Hf3SnN2 in P63/mmc
functional: DFT (r2SCAN)
permittivity at 633 nm (ε1): -7.1
permittivity at 633 nm (ε2): 29

BiGaTe in Cm
functional: r2SCAN+rVV10
electrons per atom (filled shells, Ga 4p): 1.9
electrons per atom (filled shells, Te 5s): 1.7
band centre from the valence band top (filled shells, Te 5s): -11.00 eV
electrons per atom (filled shells, Te 5p): 4.2
band centre from the valence band top (filled shells, Te 5p): -2.59 eV

Sc2RhZn16 in R3m
functional: DFT (r2SCAN)
plasma frequency: 3.26 eV
rms Fermi velocity: 3.71 ×10⁵ m/s
resistivity times mean free path: 19.2 ×10⁻¹⁶ Ω m²
lowest plasma frequency: 2.97 eV
highest plasma frequency: 3.78 eV
resistivity times mean free path along best axis: 14.9 ×10⁻¹⁶ Ω m²

V4CoPt5 in Pmmm
functional: DFT (r2SCAN)
magnetic moment: 0.0 μB per atom

PbZnCoF$_6$ in P$\bar{3}$1c, trigonal
functional: r2SCAN+U shifted to the HSE06 gap
onset of direct absorption at 1 per μm: 5.42 eV
calculated onset above band gap: 0.61 eV
onset of direct absorption at 10 per μm: 6.27 eV
direct absorption at 589 nm: 0.00 per μm
efficiency of an ideal solar cell 0.5 μm thick by direct absorption: 0.0 %

BaCa2Mg2Sn2 in R-3m
functional: DFT (r2SCAN)
field gradient Vzz (Ba): -1.32 ×10²¹ V/m²
field gradient's asymmetry (Ba): 0.00
quadrupole coupling size (Ba): 7.56 MHz
highest NQR line (Ba): 3.78 MHz
field gradient Vzz (Ca): -0.50 ×10²¹ V/m²
field gradient's asymmetry (Ca): 0.00

Li$_4$Fe$_3$Sb(PO$_4$)$_4$ in P1, triclinic
functional: r2SCAN+U
energy above hull: 73 meV/atom
density: 3.70 g/cm³
formation energy with spin-orbit coupling: -2.255 eV/atom

Nb9Pt4Ge in I4/mcm
functional: DFT (r2SCAN)
field gradient Vzz (Ge): 12.5 ×10²¹ V/m²
field gradient's asymmetry (Ge): 0.00
quadrupole coupling size (Ge): 59.5 MHz
highest NQR line (Ge): 9.91 MHz

ScPd$_6$As in P4/mmm, tetragonal
functional: DFT (r2SCAN)
mean Bader charge (Sc): 1.67 e
mean Bader charge (Pd): -0.31 e
mean Bader charge (As): 0.16 e

Na$_2$LaTcN$_4$ in Pmn2$_1$, orthorhombic
functional: DFT (r2SCAN)
nearest neighbours (Tc–N): 1.78 Å
nearest neighbours (La–N): 2.30 Å
nearest neighbours (Na–N): 2.30 Å

Ba4BiBr3 in Cmmm
functional: r2SCAN+rVV10
permittivity at 633 nm (ε1): 2.7
permittivity at 633 nm (ε2): 1.8

Ni$_2$WSe$_4$ in I$\bar{4}$2m, tetragonal
functional: r2SCAN+rVV10
volume: 23 Å³ per atom